Crystal & Case & Functional & Remark & Activation barrier relative to the adsorbed state [eV] \\
\hline
α-cristobalite SiO2(101) with 4.9 single silanols per nm² & reaction O-AlEt2* + O3 → O-AlEt(OOOEt)* (oxidant's insertion; following O-H* + AlEt3 → O-AlEt2* + C2H6; the grafted Al is bonded to one O and one OH of the surface), 1.63 nm² cell & rev-vdW-DF2//r2SCAN+rVV10 & not checked against measurements; a barrierless path may exist; a lower path may exist; a spin crossing wasn't calculated; an electron probably moves on adsorption; its electronic state is in doubt; one determinant describes ozone poorly; the surface has already gained unpaired spins & 0.20 \\